{"formula": "orthorhombic SiGe3O8", "sg": "Immm, No. 71", "xc": "PBEsol", "mean distance from Si to its 6 nearest neighbours [Å]": 1.809}